- Y2AuZnSi2 [P-6m2]: HSEsol V/N 20 Å^3/atom
- K₂Sb₂STe₂Se [P1]: DFT (PBEsol) V/N 34 Å^3/atom
- BaSr₃Ni₄Si₄ [I4mm], biaxially strained by +0.75% in the (100) plane: DFT (r2SCAN) V/N 25 Å^3/atom
- BaSrCaB₂O₆ [Cm]: DFT (r2SCAN) V/N 13 Å^3/atom